Computed values

Q: What does r2SCAN molecular dynamics give for one impact of a neutral 25 eV Ar atom on monolayer WS2 (incidence along the surface normal, lateral distance 0.49 Å to an S at the top and 1.42 Å to a W 1.6 Å below the top, slab temperature 0 K) (remark: one trajectory, not a mean)?
A: The greatest depth of the Ar (below the host's highest atom, negative above it) is -0.79 Å, the closest approach of the projectile to any S atom is 1.63 Å, the closest approach of the projectile to any W atom is 2.62 Å, the greatest recoil energy of any of the slab's S atoms is 8.82 eV and the greatest recoil energy of any of the slab's W atoms is 4.07 eV.

Q: What does r2SCAN molecular dynamics give for one impact of a neutral 50 eV Ar atom on Si(111) surface terminated by one H per top-layer Si, after replacement of 5.2 per nm² of the H by Cl (perpendicular incidence, path 1.16 Å from Cl lying 2.0 Å above the top and 1.16 Å from Si lying 0.1 Å below the top, slab temperature 0 K) (remark: the slab is thin for this impact; one trajectory, not a mean)?
A: The greatest depth of the Ar (below the host's highest atom, negative above it) is -0.02 Å.